Calculated properties

Formula & Symmetry & Case & Method & Remark & Result \\
\hline
WO2 & Fm-3m & +0.5% biaxial strain in the (001) plane & PBEsol & - & density of electronic states g(E) within roughly 0.2 eV on either side of the Fermi level 1.393 states/eV per atom; ⟨v$_{F}$⟩ 2.083 10⁵ m/s; direction-averaged ω$_{p}$ 4.572 eV; ab-plane unscreened plasma frequency 4.504 eV; c-axis Drude plasma frequency 4.704 eV; directionally averaged resistivity–mean free path product 5.737 10⁻¹⁶ Ω m² \\
cubic intermetallic TiCuZnAl & F-43m & - & HSE06 & - & density of electronic states g(E) within roughly 0.2 eV on either side of the Fermi level 0.356 states/eV per atom; ⟨v$_{F}$⟩ 4.777 10⁵ m/s; Voigt–Reuss–Hill shear modulus 49.41 GPa; E$_{Hill}$ 130.8 GPa; elastic constant C$_{11}$ 154.3 GPa; elastic constant C$_{12}$ 108.2 GPa \\
tetragonal scandium palladium copper germanide (ScPdCuGe$_{2}$) & I-4m2 & -1.2% isotropic strain within the (001) plane & rMS-RPBEl & - & density of electronic states g(E) within roughly 0.2 eV on either side of the Fermi level 0.349 states/eV per atom; E$_{strained}$ − E$_{unstrained}$ 2.018 meV/atom; half-trace of the in-plane stress tensor (compression negative) -1.217 GPa \\
Cu2Ag5 & C2/m & - & r²SCAN & - & density of electronic states g(E) within roughly 0.2 eV on either side of the Fermi level 0.268 states/eV per atom \\
tetragonal intermetallic NbAg$_{2}$Au & I4/mmm & - & r²SCAN & - & density of electronic states g(E) within roughly 0.2 eV on either side of the Fermi level 0.557 states/eV per atom; ⟨v$_{F}$⟩ 3.687 10⁵ m/s; Voigt–Reuss–Hill shear modulus 42.52 GPa; E$_{Hill}$ 116.9 GPa; elastic constant C$_{11}$ 205.6 GPa; elastic constant C$_{12}$ 119.0 GPa \\
hexagonal rhenium nitride (Re$_{2}$N) & P6$_{3}$/mmc & - & PBEsol & - & density of electronic states g(E) within roughly 0.2 eV on either side of the Fermi level 0.371 states/eV per atom \\
tetragonal molybdenum zirconium nitride (Mo$_{4}$ZrN$_{4}$) & I4/m & - & LDA & - & density of electronic states g(E) within roughly 0.2 eV on either side of the Fermi level 0.478 states/eV per atom \\
TaAl3 & P63/mmc & - & PBEsol & doubtful & density of electronic states g(E) within roughly 0.2 eV on either side of the Fermi level 0.420 states/eV per atom \\
monoclinic Ge$_{3}$Si$_{4}$Sn & Cm & -1% isotropic strain within the (001) plane & WC & - & density of electronic states g(E) within roughly 0.2 eV on either side of the Fermi level 0.044 states/eV per atom \\
rhombohedral BSeTa & R-3m & - & rVV10 & - & density of electronic states g(E) within roughly 0.2 eV on either side of the Fermi level 0.209 states/eV per atom; Voigt–Reuss–Hill shear modulus 48.05 GPa; E$_{Hill}$ 119.4 GPa; elastic constant C$_{11}$ 261.1 GPa; elastic constant C$_{12}$ 64.73 GPa; elastic constant C$_{13}$ 20.98 GPa \\
cubic hafnium germanide (HfGe) & Fm-3m & - & r²SCAN & - & density of electronic states g(E) within roughly 0.2 eV on either side of the Fermi level 0.217 states/eV per atom; ⟨v$_{F}$⟩ 5.834 10⁵ m/s; Voigt–Reuss–Hill shear modulus 60.39 GPa; E$_{Hill}$ 156.0 GPa; elastic constant C$_{11}$ 286.7 GPa; elastic constant C$_{12}$ 43.76 GPa \\
trigonal BaSi$_{2}$ & - & -0.75% isotropic strain within the (11-20) plane & PBEsol & - & density of electronic states g(E) within roughly 0.2 eV on either side of the Fermi level 0.383 states/eV per atom; ⟨v$_{F}$⟩ 5.764 10⁵ m/s; direction-averaged ω$_{p}$ 4.159 eV; E$_{strained}$ − E$_{unstrained}$ 0.974 meV/atom; half-trace of the in-plane stress tensor (compression negative) -0.874 GPa \\
α-IrV & - & +1.2% axial strain in the [010] direction & r²SCAN & - & density of electronic states g(E) within roughly 0.2 eV on either side of the Fermi level 0.513 states/eV per atom; ⟨v$_{F}$⟩ 3.085 10⁵ m/s; E$_{strained}$ − E$_{unstrained}$ 1.760 meV/atom; longitudinal stress in uniaxial tension (+) or compression (−) 3.576 GPa \\
tetragonal intermetallic ScZnIn$_{2}$ & P4/mmm & - & PBEsol & - & density of electronic states g(E) within roughly 0.2 eV on either side of the Fermi level 0.324 states/eV per atom; ⟨v$_{F}$⟩ 7.854 10⁵ m/s; Voigt–Reuss–Hill shear modulus 47.37 GPa; E$_{Hill}$ 117.7 GPa; elastic constant C$_{11}$ 132.9 GPa; elastic constant C$_{12}$ 48.05 GPa \\
tetragonal tantalum hafnium vanadium nitride (Ta$_{2}$HfVN$_{4}$) & P4mm & - & PBEsol & - & density of electronic states g(E) within roughly 0.2 eV on either side of the Fermi level 0.576 states/eV per atom; Voigt–Reuss–Hill shear modulus 131.1 GPa; E$_{Hill}$ 345.9 GPa; elastic constant C$_{11}$ 520.8 GPa; elastic constant C$_{12}$ 268.5 GPa; elastic constant C$_{13}$ 203.7 GPa \\
trigonal CGe$_{3}$Si$_{2}$ & P3m1 & - & PBEsol & - & density of electronic states g(E) within roughly 0.2 eV on either side of the Fermi level 0.092 states/eV per atom; Voigt–Reuss–Hill shear modulus 57.78 GPa; E$_{Hill}$ 143.4 GPa; elastic constant C$_{11}$ 163.8 GPa; elastic constant C$_{12}$ 56.40 GPa; elastic constant C$_{13}$ 43.89 GPa \\
orthorhombic intermetallic Au$_{2}$AgBi$_{3}$In$_{2}$ & C222 & - & HSE06 & - & density of electronic states g(E) within roughly 0.2 eV on either side of the Fermi level 0.310 states/eV per atom \\
orthorhombic titanium tungsten boride (TiWB$_{2}$) & Amm2 & - & r²SCAN & - & density of electronic states g(E) within roughly 0.2 eV on either side of the Fermi level 0.199 states/eV per atom; ⟨v$_{F}$⟩ 4.793 10⁵ m/s; direction-averaged ω$_{p}$ 3.755 eV; directionally averaged resistivity–mean free path product 19.88 10⁻¹⁶ Ω m² \\
monoclinic intermetallic Sr$_{2}$Ag$_{3}$In & Cm & - & PBEsol & - & density of electronic states g(E) within roughly 0.2 eV on either side of the Fermi level 0.596 states/eV per atom; Voigt–Reuss–Hill shear modulus 16.06 GPa; E$_{Hill}$ 43.30 GPa; Poisson's ratio (Voigt–Reuss–Hill average) 0.348; polycrystalline longitudinal sound velocity 3.218 km/s; transverse acoustic velocity v$_{T}$ in polycrystalline form 1.553 km/s \\
Nb3IrPd2 & P4/mmm & - & HSE06 & - & density of electronic states g(E) within roughly 0.2 eV on either side of the Fermi level 0.586 states/eV per atom \\
cubic calcium scandium nitride (CaSc$_{3}$N) & Pm-3m & - & r²SCAN & - & density of electronic states g(E) within roughly 0.2 eV on either side of the Fermi level 1.351 states/eV per atom \\
tetragonal sodium titanium selenide (NaTiSe$_{2}$) & I-4m2 & - & LDA & - & density of electronic states g(E) within roughly 0.2 eV on either side of the Fermi level 0.762 states/eV per atom; ⟨v$_{F}$⟩ 2.078 10⁵ m/s; spin polarization ratio near the Fermi energy 23.69 %; largest atomic spin magnetic moment 0.489 Bohr magnetons \\
trigonal S$_{2}$Se$_{2}$Te$_{2}$Zr$_{3}$ & P3m1 & - & r2SCAN+rVV10 & - & density of electronic states g(E) within roughly 0.2 eV on either side of the Fermi level 0.183 states/eV per atom \\
Pb2In2STe4 & R3m & on the lattice of Pb2Bi2STe4 & r2SCAN+rVV10 & - & density of electronic states g(E) within roughly 0.2 eV on either side of the Fermi level 0.267 states/eV per atom \\
Tl3BiSe4 & I4/mmm & - & r²SCAN & - & density of electronic states g(E) within roughly 0.2 eV on either side of the Fermi level 0.439 states/eV per atom \\
hexagonal intermetallic PdAg & P-6m2 & - & r²SCAN & - & density of electronic states g(E) within roughly 0.2 eV on either side of the Fermi level 0.455 states/eV per atom; ⟨v$_{F}$⟩ 6.877 10⁵ m/s; Voigt–Reuss–Hill shear modulus 45.98 GPa; E$_{Hill}$ 124.5 GPa; elastic constant C$_{11}$ 214.3 GPa; elastic constant C$_{12}$ 113.3 GPa \\
NaVNiAs2 & I-4m2 & - & N12 & - & density of electronic states g(E) within roughly 0.2 eV on either side of the Fermi level 0.494 states/eV per atom \\
orthorhombic intermetallic Nb$_{5}$Ni & Cmmm & - & r²SCAN & - & density of electronic states g(E) within roughly 0.2 eV on either side of the Fermi level 0.943 states/eV per atom \\
La2Rh4NiPdB2 & I4/mmm & -3% uniaxial strain along [001] & HSE06 & - & density of electronic states g(E) within roughly 0.2 eV on either side of the Fermi level 0.106 states/eV per atom; E$_{strained}$ − E$_{unstrained}$ 9.861 meV/atom; longitudinal stress in uniaxial tension (+) or compression (−) -7.127 GPa \\
hexagonal calcium indium germanide (CaInGe) & P6$_{3}$/mmc & - & PBEsol & - & density of electronic states g(E) within roughly 0.2 eV on either side of the Fermi level 0.441 states/eV per atom; direction-averaged ω$_{p}$ 4.983 eV; ab-plane unscreened plasma frequency 5.045 eV; c-axis Drude plasma frequency 4.858 eV; directionally averaged resistivity–mean free path product 16.78 10⁻¹⁶ Ω m²; ρλ figure of merit for basal-plane transport 16.87 10⁻¹⁶ Ω m² \\
orthorhombic tantalum silicide (TaSi$_{2}$) & Fddd & under +4.5% shear between [100] and [001] & r²SCAN & - & density of electronic states g(E) within roughly 0.2 eV on either side of the Fermi level 0.247 states/eV per atom; E$_{strained}$ − E$_{unstrained}$ 13.88 meV/atom; τ 6.684 GPa \\
tetragonal intermetallic BaPt$_{2}$Sn$_{2}$ & I4/mmm & - & vdW-DF-cx & - & density of electronic states g(E) within roughly 0.2 eV on either side of the Fermi level 0.570 states/eV per atom \\